Simulation summary

We ran DFT (PBEsol) on the point defect I_Te (q = 0) in K2TeBr4I2 [I4/m] (36-atom cell, chemical potentials of the pure elements) and found that its E_f is 2.2 eV.

When the point defect V_Te (q = 0) (next to 2 Cd and 2 Zn) in CdZn3Te4 [Pmm2] (32-atom cell, chemical potentials of the pure elements) is calculated with HSE06 hybrid DFT (remark: doubtful: it includes the strain energy of another functional's geometry), the E_f is 2.6 eV.

We ran PET-MAD-S 1.6 (machine-learned potential) on a neutral Sc-on-Hf antisite in Sc2HfRu3 [P4/mmm] (24-atom cell, from the pure elements) and found that its E_f is 0.8 eV.

When a neutral Al-on-Y antisite (next to 1 Al and 7 Zn) in Y6Zn5Al [Cmmm] (36-atom cell, from the pure elements) is calculated with BEEF-vdW (remark: doubtful: it includes the strain energy of another functional's geometry), the E_f is 0.6 eV.

We ran r2SCAN meta-GGA on a neutral Te vacancy (site 5 of 8) in CdZnTe2 [R3m] (48-atom cell, from the pure elements) (remark: doubtful: it includes the strain energy of another functional's geometry) and found that its E_f is 2.3 eV.

When the point defect Si_Sn (q = 0) (site 4 of 4) in Si3GeSn2 [P3m1] (36-atom cell, chemical potentials of the pure elements) is calculated with DFT (PBEsol), the E_f is -0.2 eV.

We ran r2SCAN+SOC on the point defect V_In (q = 0) in HfPd6In [P4/mmm] (32-atom cell, chemical potentials of the pure elements) and found that its E_f is 3.5 eV.

When a neutral Ag vacancy in PdAgTl2Cl6 [Fm-3m] (40-atom cell, from the pure elements) is calculated with DFT-LDA (remark: doubtful: it includes the strain energy of another functional's geometry), the E_f is 0.4 eV.

We ran PET-MAD-S 1.6 (machine-learned potential) on the point defect V_Al (q = 0) in Hf2RuAl3 [R-3m] (24-atom cell, chemical potentials of the pure elements) and found that its E_f is 3.0 eV.

We ran r2SCAN meta-GGA on the point defect V_Co (q = 0) in YCo2P2 [P-3m1] (30-atom cell, chemical potentials of the pure elements) and found that its E_f is 1.4 eV.

When the point defect Sn_i (q = 0) in Sn2GeSi [Pm] (24-atom cell, chemical potentials of the pure elements) is calculated with HSE06 hybrid DFT (remark: doubtful: it includes the strain energy of another functional's geometry), the E_f is 2.7 eV.

We ran MACE-MPA-0 (machine-learned potential) on the point defect V_Mo (q = 0) in Ta2MoRh9 [P4/mmm] (48-atom cell, chemical potentials of the pure elements) and found that its E_f is 2.1 eV.

We ran PET-OMAD-S (machine-learned potential) on the point defect Pd_Bi (q = 0) in SrPd4Bi2 [I4/mcm] (28-atom cell, chemical potentials of the pure elements) and found that its E_f is 1.1 eV.

We ran SOGGA on the point defect V_Bi (q = 0) in Ti4CuBi2 [C2/c] (28-atom cell, chemical potentials of the pure elements) (remark: doubtful: it includes the strain energy of another functional's geometry) and found that its E_f is 3.4 eV.

We ran r2SCAN+rVV10 on the point defect Vac_P (q = 0) in MnVP2O8F2 [P-1] (28-atom cell, chemical potentials of the pure elements) (remark: doubtful) and found that its E_f is 11.9 eV.

When the point defect Mg_Ni (q = 0) in Mg2Rh5NiB2 [P4/mbm] (40-atom cell, chemical potentials of the pure elements) is calculated with DFT-LDA (remark: doubtful: it includes the strain energy of another functional's geometry), the E_f is -1.5 eV.

When a neutral Se vacancy (site 6 of 6) in Cd5Zn3Se6Te2 [R3m] (48-atom cell, from the pure elements) is calculated with r2SCAN meta-GGA, the E_f is 3.2 eV.

We ran PET-MAD-S 1.6 (machine-learned potential) on the point defect V_In (q = 0) (next to 6 Ag and 2 In) in Sr3Ag8In3 [C2/m] (28-atom cell, chemical potentials of the pure elements) and found that its E_f is 1.1 eV.

When a neutral Te vacancy (next to 5 Pb and 1 Sr) in SrPb3Te4 [Cmmm] (32-atom cell, from the pure elements) is calculated with DFT (PBEsol), the E_f is 2.3 eV.

When the point defect N_i (q = 0) in Ti2NbCo2Al3 [Pmm2] (32-atom cell, chemical potentials of the pure elements) is calculated with r2SCAN+rVV10 (remark: doubtful: it includes the strain energy of another functional's geometry), the E_f is -2.4 eV.

We ran DFT (PBEsol) on the point defect V_Ag (q = 0) in Cs2ScAgF6 [Fm-3m] (40-atom cell, chemical potentials of the pure elements) and found that its E_f is 0.9 eV.

We ran HSE06 hybrid DFT on the point defect Al_Sb (q = 0) (next to 1 Al and 3 Ga) in Ga5AlAs3Sb3 [P3m1] (48-atom cell, chemical potentials of the pure elements) (remark: doubtful: it includes the strain energy of another functional's geometry) and found that its E_f is 1.8 eV.

We ran r2SCAN+rVV10 on the point defect Sn_Bi (q = 0) in La3Sn4Bi [I4/mcm] (32-atom cell, chemical potentials of the pure elements) (remark: doubtful: it includes the strain energy of another functional's geometry) and found that its E_f is 0.4 eV.

We ran r2SCAN meta-GGA on the point defect Nb_Ta (q = 0) (site 1 of 2) in Ti4Ta3NbC8 [P-1] (32-atom cell, chemical potentials of the pure elements) and found that its E_f is 0.2 eV.